DFT results

HSEsol run on Sr2Ni2InSn5 [Amm2] (remark: doubtful) finished: enthalpy of mixing ΔH_mix from the I4mm end members SrNiSn3 and SrNiIn3 = -13.61 meV atom⁻¹
r2SCAN+rVV10 run on monoclinic In5Ni2SnSr2 [#5] (remark: doubtful) finished: enthalpy of mixing ΔH_mix from the I4mm end members SrNiSn3 and SrNiIn3 = -12.37 meV atom⁻¹